## Ag₅Hg [P3m1], Au at the Ag position (Au_{Ag}) (site 6 of 10), 10% Au doping
GGA-PBE results
a-axis lattice constant: 3.015 Å
unit-cell edge length c: 28.62 Å
mean dopant-site bond length (CN = 12): 2.961 Å
relative variation of the volume per atom: -0.062 %

## Na₂BrF [P4/mmm], S at the Br position (S_{Br}), 1 in every 8 substituted
GGA-PBE results
a-axis lattice constant: 3.920 Å
unit-cell edge length c: 5.480 Å
mean dopant-site bond length (CN = 6): 2.733 Å
relative variation of the volume per atom: -0.928 %

## AgNaBr₂ [R3̄m], I at the Br position (I_{Br}), 1 in every 14 substituted
GGA-PBEsol results
a-axis lattice constant: 4.163 Å
unit-cell edge length c: 19.80 Å
mean dopant-site bond length (CN = 6): 3.007 Å
relative variation of the volume per atom: 1.603 %

## ordered InP₀.₂₅As₀.₅Sb₀.₂₅ [P3m1], Ge at the P position (Ge_{P}), 1 in every 4 substituted
r²SCAN results
a-axis lattice constant: 4.342 Å
unit-cell edge length c: 14.46 Å
mean dopant-site bond length (CN = 4): 2.603 Å
relative variation of the volume per atom: 0.247 %

## ordered Cd₀.₂Hg₀.₈S [R3m]
GGA-PBEsol results
a-axis lattice constant: 4.150 Å
unit-cell edge length c: 50.74 Å
mass per unit volume: 7.077 g/cm3
average nearest-neighbor distance: 2.538 Å
smallest interatomic separation: 2.527 Å

## rock-salt TiN
GGA-PBE results
a-axis lattice constant: 4.251 Å
mass per unit volume: 5.349 g/cm3
average nearest-neighbor distance: 2.126 Å
smallest interatomic separation: 2.126 Å
lab value: a = 4.24 Å, density 5.43 g/cm³ (theoretical (fully dense) value)

## ordered NiAs₀.₇₅Sb₀.₂₅ [Pmm2]
GGA-PBE results
a-axis lattice constant: 3.728 Å
length of lattice vector b: 5.073 Å
unit-cell edge length c: 6.489 Å
mass per unit volume: 7.866 g/cm3
average nearest-neighbor distance: 2.463 Å
average nearest-neighbor distance around Sb (CN = 6): 2.569 Å

## Li₂CaGeSO₃ [Cm], Ga at the Ge position (Ga_{Ge}), 1 in every 4 substituted
GGA-PBEsol results
a-axis lattice constant: 6.860 Å
length of lattice vector b: 7.101 Å
unit-cell edge length c: 5.231 Å
mean dopant-site bond length (CN = 3): 1.850 Å
relative variation of the volume per atom: -0.212 %

## RbTlBi₂O₄ [C2]
GGA-PBE results
a-axis lattice constant: 7.916 Å
unit-cell edge length c: 5.992 Å
mass per unit volume: 6.942 g/cm3
average nearest-neighbor distance: 2.291 Å
average nearest-neighbor distance around Rb (CN = 4): 2.888 Å

## ordered Cd₀.₇₅Hg₀.₂₅Te [P4̄3m], Cl at the Te position (Cl_{Te}), 1 in every 16 substituted
GGA-PBEsol results
a-axis lattice constant: 6.514 Å
mean dopant-site bond length (CN = 4): 2.947 Å
relative variation of the volume per atom: 0.756 %

## Sn₂PtS₂Se₄ [Cm], P at the S position (P_{S}) (next to 2 Pt and 1 Sn), 1 in every 6 substituted
PBE+D3(BJ) results
a-axis lattice constant: 12.45 Å
length of lattice vector b: 3.786 Å
unit-cell edge length c: 8.581 Å
mean dopant-site bond length (CN = 3): 2.479 Å
relative variation of the volume per atom: -2.946 %

## Al₃As₂Sb [P3m1], Sn at the As position (Sn_{As}) (site 1 of 2), 1 in every 8 substituted
GGA-PBE results
a-axis lattice constant: 4.186 Å
unit-cell edge length c: 10.38 Å
mean dopant-site bond length (CN = 4): 2.637 Å
relative variation of the volume per atom: 2.141 %

## hexagonal WN [P6̄m2], O at the N position (O_{N}), doped with 12.5% oxygen and biaxially strained by +0.8% in the (0001) plane
GGA-PBEsol results
a-axis lattice constant: 2.866 Å
unit-cell edge length c: 2.928 Å
mean dopant-site bond length (CN = 6): 2.312 Å
relative variation of the volume per atom: 2.118 %

## ordered Mg₀.₅Zn₀.₅O [Pm], N at the O position (N_{O}) (site 3 of 6), 1 in every 12 substituted
GGA-PBEsol results
a-axis lattice constant: 5.216 Å
length of lattice vector b: 3.004 Å
unit-cell edge length c: 7.356 Å
mean dopant-site bond length (CN = 6): 2.113 Å
relative variation of the volume per atom: 0.634 %

## RuCuAl₂ [Cmme], Co at the Cu position (Co_{Cu}), 1 in every 8 substituted
GGA-PBEsol results
a-axis lattice constant: 5.065 Å
length of lattice vector b: 8.105 Å
unit-cell edge length c: 5.104 Å
mean dopant-site bond length (CN = 12): 2.644 Å
relative variation of the volume per atom: -0.278 %

## ordered Hf₀.₅Ti₀.₅N [P6̄m2]
LDA results
a-axis lattice constant: 3.008 Å
unit-cell edge length c: 5.189 Å
mass per unit volume: 10.39 g/cm3
average nearest-neighbor distance: 2.152 Å
smallest interatomic separation: 2.137 Å